{"compound": "Cs2TlPO4", "space_group": "Imm2", "method": "DFT (PBEsol)", "electron band mass [m_0]": 0.87}
{"compound": "Lu5CSe4", "space_group": "I4, No. 79", "system": "lattice parameters set to La5CSe4 values", "method": "r2SCAN+SOC", "calculated energy gap [eV]": 0.00}
{"compound": "ScZr4In", "space_group": "Cmmm", "method": "vdW-DF3-opt2", "formation energy per atom [eV per atom]": -0.18}
{"compound": "IrCo2RuSi4", "space_group": "Pmmm, No. 47", "method": "HSE06 hybrid DFT", "calculated energy gap [eV]": 0.00}
{"compound": "FeSi", "space_group": "P21/c", "system": "+1.6% uniaxial strain along [100], other dimensions held", "method": "PBEsol+DMFT", "highest long-lived on-site d-electron moment in the paramagnetic (PM) phase [μB]": 0.454, "max. instantaneous d moment [μB]": 1.694, "quasiparticle mass enhancement factor m*/mb": 1.583}
{"compound": "HfTiVTe6", "space_group": "P3m1, No. 156", "system": "-0.8% (0001) biaxial strain", "method": "PBEsol+DMFT", "highest long-lived on-site d-electron moment in the paramagnetic (PM) phase [μB]": 1.489, "max. instantaneous d moment [μB]": 2.301, "quasiparticle mass enhancement factor m*/mb": 2.145}
{"compound": "Co11Si5", "space_group": "Pm-3m, No. 221", "method": "r2SCAN meta-GGA", "compression modulus [GPa]": 217}
{"compound": "SnBr2", "space_group": "Pnma, No. 62", "system": "ε_[001] = -3%, uniaxial", "method": "GW (G₀W₀@r2SCAN)", "calculated energy gap [eV]": 3.54, "measured": "unstrained SnBr2 (Pnma): band gap 3.4 eV"}
{"compound": "PtSSe", "space_group": "R-3m, No. 166", "system": "ordering with R-3m symmetry, 38% of pairs unlike", "method": "r2SCAN+D3(BJ)", "ΔE relative to the R-3m ordered structure (25% unlike pairs) [meV atom⁻¹]": 3.586}
{"compound": "GaAl2C", "space_group": "P63/mmc, No. 194", "method": "r2SCAN meta-GGA", "calculated energy gap [eV]": 0.00}
{"compound": "ilmenite CdSnO3", "system": "ε_[1-100] = +1.2%, uniaxial", "method": "evGW@r2SCAN", "calculated minimum direct band gap [eV]": 3.073, "measured": "unstrained CdSnO3 (ilmenite, R-3): band gap 3.07 eV"}
{"compound": "Ti4C3", "space_group": "R-3m, No. 166", "method": "mBEEF", "calculated energy gap [eV]": 0.00}
{"compound": "Pd12AuGe3", "space_group": "P4/mmm, No. 123", "method": "PET-OMat-S (machine-learned potential)", "Hill-averaged shear modulus GH [GPa]": 39.57, "modulus of elasticity (Hill average) [GPa]": 109.3, "elastic constant C11 [GPa]": 181.9, "elastic constant C12 [GPa]": 140.9, "elastic constant C13 [GPa]": 136.7, "elastic constant C33 [GPa]": 184.9}
{"compound": "Ag6CdGa", "space_group": "P4/mmm, No. 123", "method": "WC", "compression modulus [GPa]": 116}
{"compound": "ZrMoSn2S8", "space_group": "C2/m", "method": "DFT-LDA", "density of states N(E) averaged over approximately EF ± 0.4 eV [states/eV per atom]": 0.465}
{"compound": "InLiO2", "space_group": "P63/mmc, No. 194", "method": "HSE06 hybrid DFT", "remark": "doubtful", "mh* (harmonic average over directions) [m_0]": 1.724}
{"compound": "BaIrO2", "space_group": "Cmcm, No. 63", "system": "-1% (010) biaxial strain", "method": "HSE06 hybrid DFT", "calculated energy gap [eV]": 0.00}
{"compound": "ordered Mg0.5Zn1.5CoSi", "space_group": "P3m1, No. 156", "method": "PET-OMat-S (machine-learned potential)", "compression modulus [GPa]": 112}
{"compound": "C2HCl5", "space_group": "Pnma, No. 62", "method": "rVV10", "electron band mass [m_0]": 2.02}
{"compound": "Mn5W4", "space_group": "P-3m1, No. 164", "method": "DFT (PBEsol)", "volume [Å3/atom]": 13.0}
{"compound": "CoGaGe", "space_group": "P4/nmm, No. 129", "system": "+1.2% (001) biaxial strain", "method": "rMS-RPBEl", "density of states N(E) averaged over approximately EF ± 0.2 eV [states/eV per atom]": 0.323, "spin polarisation in the vicinity of the Fermi level [%]": 17.81, "largest atomic spin magnetic moment [μB]": 0.645}
{"compound": "TiSnVS6", "space_group": "P-31c, No. 163", "method": "DFT-LDA", "largest atomic spin magnetic moment [μB]": 0.552}
{"compound": "Sr2LaSnO", "space_group": "P4/mmm, No. 123", "method": "PBEsol+SOC", "density of states N(E) averaged over approximately EF ± 0.2 eV [states/eV per atom]": 0.478}
{"compound": "Sr2Zn3Al5", "space_group": "P-4m2", "method": "PET-MAD-S 1.6 (machine-learned potential)", "formation energy per atom [eV per atom]": -0.29}
{"compound": "ordered Na0.75Li0.25BC", "space_group": "P-6m2, No. 187", "method": "PET-OMAD-S (machine-learned potential)", "volume [Å3/atom]": 9.1}
{"compound": "Ti3S2Te4", "space_group": "P3m1, No. 156", "method": "HSE06+D3(BJ)", "calculated energy gap [eV]": 0.00}
{"compound": "C12H9NOS2", "space_group": "P21/c, No. 14", "system": "at 1 GPa", "method": "rVV10", "remark": "doubtful: the cell isn't fully relaxed", "mh* (harmonic average over directions) [m_0]": 1.633}
{"compound": "MnSn2", "space_group": "I4/mmm, No. 139", "method": "PET-OMat-S (machine-learned potential)", "remark": "not the ground state", "elastic constant C11 [GPa]": 91.40, "elastic constant C12 [GPa]": 58.35, "elastic constant C13 [GPa]": 64.63, "elastic constant C33 [GPa]": 76.88, "elastic constant C44 [GPa]": -78.37}
{"compound": "MgHgPb2As4", "space_group": "I-4", "system": "+0.5% biaxial strain in the (001) plane", "method": "DFT (PBEsol)", "E_strain [meV atom⁻¹]": 0.224, "direction-averaged in-plane stress σip (positive for tension) [GPa]": 0.260}
{"compound": "C10H7F2NO3S", "space_group": "P-1, No. 2", "method": "DD-RSH-CAM", "calculated minimum direct band gap [eV]": 6.379}
{"compound": "ScTaRuIn", "space_group": "P4mm, No. 99", "method": "AM05", "formation energy per atom [eV per atom]": -0.30}
{"compound": "UIr2Ge2", "space_group": "I4/mmm", "method": "DFT (PBEsol)", "remark": "not the ground state", "density of states N(E) averaged over approximately EF ± 0.2 eV [states/eV per atom]": 1.761, "spin polarisation in the vicinity of the Fermi level [%]": 69.70, "largest atomic spin magnetic moment [μB]": 1.954}